Simulation summary

β-Ga₂O₃, complex formed by interstitial hydrogen and gallium-site calcium, charge +1, spin 1/2, on the Ga site with 6 O at a mean 2.00 Å, about C1 symmetry, nucleus: Ga with 6 O at 1.94 to 2.07 Å, 4.39 Å from the atom with the most spin
functional: DD-PBE0 on HSE06 geometries
e²qQ/h for ⁶⁹Ga: 12.9 MHz
spin density integrated over the atom's Voronoi cell: 0.000 electrons